Simulation summary

Compound  Symmetry  Case  Functional  Energy relative to the unstrained structure [meV atom⁻¹]  Average in-plane stress (tensile positive) [GPa]
PbTe  P63/mmc  +2.4% biaxial strain in the (11-20) plane, other dimensions held  rev-vdW-DF2  11.65  2.020